DFT results

Q: What does r2SCAN give for Zr6Rh7Ga16 (Fm-3m)?
A: The shortest Rh–Ga bond length is 2.52 Å and the shortest Zr–Ga bond length is 2.75 Å.

Task: estimate the r2SCAN+rVV10 result for CsRbSnSe2S (C2/m).
Answer: electric field gradient Vzz at Cs 5.43 ×10²¹ V/m², cesium electric field gradient (EFG) asymmetry parameter 0.24, magnitude of the Cs quadrupole coupling constant 0.450 MHz, highest-frequency Cs NQR line 0.096 MHz, electric field gradient Vzz at Rb 1.63 ×10²¹ V/m² and rubidium electric field gradient (EFG) asymmetry parameter 0.23

Task: estimate the HSE06 result for Sr4IrO6 (R-3c).
Answer: theoretical E_gap 1.41 eV

Q: What does r2SCAN+rVV10 give for C10H16Cu3N10Zn (P-1)?
A: The E_f is -0.04 eV/atom.

Q: What does r2SCAN+rVV10 give for BaYbCdSb2 (Cmc21)?
A: The absorption cross section per unit volume of a small sphere in water from 400 to 700 nm is 7.4 μm²/μm³ and the absorption cross section per unit volume of a small sphere in water from 700 to 1350 nm is 2.3 μm²/μm³.

Task: estimate the r2SCAN result for CrFe2AlC (P4/mmm).
Answer: colour parameter L* 72, CIELAB a* (+ red, − green) 4, CIE b* 5 and C*ab 6

Q: What does r2SCAN give for CoMn2S4 (C2/m)?
A: The average Bader volume per Co atom is 10.2 Å^3, the average Bader volume per Mn atom is 9.8 Å^3 and the average Bader volume per S atom is 21.4 Å^3.

Task: estimate the r2SCAN+U result for Cu(VO)2(PO4)2 (P21/c).
Answer: average Bader volume per Cu atom 9.1 Å^3, average Bader volume per V atom 7.3 Å^3, average Bader volume per P atom 2.8 Å^3 and average Bader volume per O atom 14.2 Å^3

Task: estimate the r2SCAN result for TiAu2Zn6 (C2/m).
Answer: plasma frequency 5.16 eV, rms band velocity at the Fermi level 7.17 ×10⁵ m/s, λ × ρ0 13.9 ×10⁻¹⁶ Ω m², minimum unscreened plasma frequency 4.97 eV, largest principal value of ωp 5.39 eV and resistivity–mean free path product along the best axis 12.7 ×10⁻¹⁶ Ω m²

Task: estimate the r2SCAN+rVV10 result for MgCdTe2 (Pmc21).
Answer: splitting of the top two valence bands 0.00 eV

Task: estimate the r2SCAN result for MgFeB4 (Cmmm).
Answer: cell volume per atom 8.5 A^3/atom

Q: What does r2SCAN give for LaPt2ZnGa (I-4m2)?
A: The mean Bader effective charge QB of La is 1.70 e, the mean Bader effective charge QB of Pt is -1.30 e, the mean Bader effective charge QB of Zn is 0.40 e and the mean Bader effective charge QB of Ga is 0.50 e.

Task: estimate the r2SCAN+U result for MnCr2WO8 (Cmmm).
Answer: E_f -2.15 eV/atom

Q: What does r2SCAN give for UAs (R-3m)?
A: The unscreened free-carrier plasma energy ħω_p is 2.70 eV, the lowest unscreened intraband plasma energy over electric-field directions is 2.53 eV, the lowest volume plasmon energy Ep is 12.30 eV, the solar absorptance αs (opaque) is 61 %, the visible light transmittance of a 10 nm film is 45 % and the width of the energy range where the principal components of Re ε differ in sign is 0.00 eV.

Task: estimate the r2SCAN result for ZrFeP (Pnma).
Answer: largest spin magnetic moment in an atom-centered sphere 2.31 μ_B, mean spin-splitting energy over the uppermost 1 eV of the occupied bands 0.076 eV, avg. spin splitting (CBM to CBM + 1 eV) 0.049 eV, maximum current spin polarization 5 % and min E(other magnetic orders) − min E(altermagnetic orders) 29 meV per magnetic atom

Q: What does r2SCAN give for Ca3Ru2Ge4 (C2/m)?
A: The electron occupation of the 4d subshell per ruthenium atom is 7.6, the Ru 4d-band center vs. EF (occupied states) is -2.28 eV, the electron occupation of the 4s subshell per germanium atom is 1.5, the Ge 4s-band center vs. EF (occupied states) is -8.71 eV, the electron occupation of the 4p subshell per germanium atom is 3.1 and the Ge 4p-band center vs. EF (occupied states) is -2.83 eV.